crystal  case  functional  remark  result
a-HfO2 functionalized with OH at 6.7 groups/nm²  S atom (in CH3O3S; bonded to 3 O and C) of reacted MeSO3H (split into CH3O3S (on Hf) and H (on O)), θ = 0.84 nm⁻²  PBEsol ΔSCF on r2SCAN+rVV10 geometries  not checked against measurements; one small patch, and a learned potential made the glass; other products may be lower  ΔEB(S 2p3/2) relative to gas-phase MeSO3H (S bound to 3 O and C) -2.16 eV
reaction Al(CH3CH(CH2)CH3)(Me-amd)* → Al(CH3CH(CH2)CH3)* + Me-amd* on Al-terminated θ-CuAl2(001)  Me-amd: N,N'-dimethylacetamidinate  rev-vdW-DF2  this method missed its lab check; the saddle has no imaginary mode on a rigid slab; DFT didn't follow the whole path  activation energy (Ea) relative to the adsorbed reactant state 0.88 eV